compound; space group; case; functional; result
Mo2PtSe2Te4; #156; -; rev-vdW-DF2; cell volume per atom 24.3 A^3/atom
rock-salt YSe; -; external pressure of 1.5 GPa; SCAN; "N(E) within ~0.2 eV of E_F 0.481 states/eV per atom; Fermi velocity averaged over the Fermi surface 8.752 10⁵ m/s"
Fe3CoB2; #42; -; r²SCAN; "N(E) within ~0.2 eV of E_F 0.569 states/eV per atom; spin polarization P close to the Fermi level -43.71 %; largest local spin magnetic moment μ_spin 2.337 μB"
MnFeCo3Ni3; #99; -; MACE-MPA-0 (machine-learned potential); E_form -0.05 eV atom⁻¹